First-principles data

With r2SCAN meta-GGA, we obtain for Mg2Ti8N11 in P-1 a magnetic moment of 0.00 μ_B/atom.